DFT results

compound; symmetry; method; remark; result
C4H6ClLiO6; P-1; r2SCAN+rVV10; -; "gap slope with pressure 46.2 meV/GPa; calculated gap slope with log volume -0.71 eV; calculated least direct gap slope with log volume -1.09 eV; hydrostatic bulk modulus 15.4 GPa"
MnPt3O6; Cmmm; r2SCAN+U; -; mean spins with what they induce (Mn) 5 μB
LaScZnGa; F-43m; r2SCAN meta-GGA; -; volume 22.8 Å³ per atom
Cs2RuCl4F2; I4/mmm; r2SCAN+rVV10; -; "electrons per atom (filled shells, F 2p) 5.5; band centre from the valence band top (filled shells, F 2p) -4.60 eV"
TiV3Mo3; P-1; r2SCAN meta-GGA; -; states at the Fermi level 0.99 per eV per atom
TiPtAl; P-62m; r2SCAN meta-GGA; -; "permittivity at 633 nm (ε1) -0.35; permittivity at 633 nm (ε2) 27"
O2F; Cm; r2SCAN+rVV10; -; "electron density of states mass 6.5 m_e; effective density of conduction states at 300 K 4.2e+20 per cm³; distance to the next conduction band of its spin 0.39 eV; hole mass 11 m_e; hole density of states mass 20 m_e; effective density of valence states at 300 K 2.2e+21 per cm³"
CmCO; C2/m; r2SCAN meta-GGA; -; electron effective mass 1.10 electron masses
YMg5; P-62m; r2SCAN meta-GGA; -; "width of hyperbolic range 0.00 eV; mean interband ε2 from 800 to 2500 nm 52"
CsNiNp2S4; Cmcm; r2SCAN meta-GGA; -; "band centre from the Fermi level (filled shells, Np 5f) -0.96 eV; electrons per atom (filled shells, S 3p) 4.6; band centre from the Fermi level (filled shells, S 3p) -3.90 eV"
TaFeCoSn; F-43m; r2SCAN meta-GGA; -; "mean Bader charge (Ta) 1.02 e; mean Bader charge (Fe) -0.50 e; mean Bader charge (Co) -0.54 e; mean Bader charge (Sn) 0.02 e"
Ga5Al; I4/mcm; r2SCAN meta-GGA; elastically unstable; "elastic constant (C11) 82.3 GPa; elastic constant (C12) 44.6 GPa; elastic constant (C13) 54.7 GPa; elastic constant (C33) 83.3 GPa; elastic constant (C44) -0.8 GPa; elastic constant (C66) 9.6 GPa"
Sc5Ni2Ru; I4/mcm; r2SCAN meta-GGA; -; "unscreened plasma energy of free electrons 1.97 eV; least unscreened plasma energy over polarisations 1.80 eV; lowest plasmon 12.22 eV; sunlight absorbed by an opaque piece 43 %; daylight through a 10 nm film 22 %; width of hyperbolic range 0.00 eV"
TiPd3Zn; C2/m; r2SCAN meta-GGA; -; "mean Bader charge (Ti) 1.47 e; mean Bader charge (Pd) -0.61 e; mean Bader charge (Zn) 0.36 e"
Pd7SnSb2Te2; I4/mmm; r2SCAN meta-GGA; -; "unscreened plasma energy of free electrons 4.51 eV; least unscreened plasma energy over polarisations 1.71 eV; lowest plasmon 14.94 eV; plasmonic quality −ε1/ε2 at 633 nm 0.70; sunlight absorbed by an opaque piece 32 %; daylight through a 10 nm film 26 %"
Rb2BeSe2; Ibam; r2SCAN+rVV10; -; "nearest neighbours (Be–Se) 2.30 Å; nearest neighbours (Rb–Se) 3.36 Å"
Cu3O4; Ibam; r2SCAN meta-GGA; -; states at the Fermi level 0.32 per eV per atom
Ca4CuGa; I422; r2SCAN meta-GGA; -; "nearest neighbours (Ca–Cu) 3.17 Å; nearest neighbours (Ca–Ga) 3.17 Å"
LiTlNpCl6; P-31c; r2SCAN+U; -; volume 30.8 Å³ per atom
LaMgCu2Al; I-4m2; r2SCAN meta-GGA; -; "interband ε2 (3 eV) 9.6; interband ε2 (5 eV) 6.0"
Y5TeSe5; C2/m; r2SCAN+rVV10; -; states at Fermi level with spin-orbit coupling 0.34 per eV per atom
La2LuSbO7; Imma; r2SCAN meta-GGA; -; "energy above hull 0.0 meV/atom; cohesive energy 6.34 eV/atom; density 7.20 g/cm³; formation energy with spin-orbit coupling -3.193 eV/atom"
CsSi3As3; Pbam; r2SCAN + SOC; -; "valence spin splitting 0.00 meV; valence spin splitting coefficient α 0.00 eV Å; conduction spin splitting 0.00 meV; conduction spin splitting coefficient α 0.00 eV Å"
FeAl2S4 (iron thioaluminate); I-42m; r2SCAN meta-GGA; -; Curie Weiss temperature -73 K
Mg3BeAl8O16; P63mc; r2SCAN meta-GGA; -; "gap slope with pressure 49.0 meV/GPa; calculated gap slope with log volume -10.0 eV; calculated least direct gap slope with log volume -10.0 eV; hydrostatic bulk modulus 204 GPa"
C2H8INS; P21/c; r2SCAN+rVV10; -; "electron density of states mass 1.1 m_e; effective density of conduction states at 300 K 2.9e+19 per cm³; distance to the next conduction band 0.12 eV; hole mass 2.1 m_e; hole density of states mass 8.5 m_e; effective density of valence states at 300 K 6.2e+20 per cm³"
Cs2UTeI5; I4mm; r2SCAN+U; -; "mean Bader charge (Cs) 0.85 e; mean Bader charge (U) 1.91 e; mean Bader charge (Te) -0.70 e; mean Bader charge (I) -0.58 e"
TaWB2; Amm2; r2SCAN meta-GGA; -; "unscreened plasma energy of free electrons 6.38 eV; least unscreened plasma energy over polarisations 5.57 eV; plasmonic quality −ε1/ε2 at 633 nm 0.20; sunlight absorbed by an opaque piece 38 %; daylight through a 10 nm film 27 %; width of hyperbolic range 0.00 eV"
CsCuPaTe4; P2_1/m; r2SCAN+rVV10; -; "states at the Fermi level per eV per atom of its element (Cu 3d) 0.040; states at the Fermi level per eV per atom of its element (Pa 6d) 0.041; states at the Fermi level per eV per atom of its element (Pa 5f) 0.72; states at the Fermi level per eV per atom of its element (Te 5s) 0.004; states at the Fermi level per eV per atom of its element (Te 5p) 0.081"
Ca3Ga2Sn4; C2/m; r2SCAN meta-GGA; -; "absorption of a small sphere in water (400 to 700 nm) 10 μm²/μm³; absorption of a small sphere in water (700 to 1350 nm) 3.7 μm²/μm³"
AcWO4; C2/c; r2SCAN+U; -; sizes of spin moments (with spin-orbit coupling, W) 0.38 μB
InF (indium monofluoride); P4/nmm; r2SCAN+rVV10; -; "electrons per atom (filled shells, In 5s) 1.4; band centre from the Fermi level (filled shells, In 5s) -4.15 eV; electrons per atom (filled shells, In 5p) 0.9; band centre from the Fermi level (filled shells, In 5p) -4.99 eV; electrons per atom (filled shells, F 2p) 5.5; band centre from the Fermi level (filled shells, F 2p) -6.75 eV"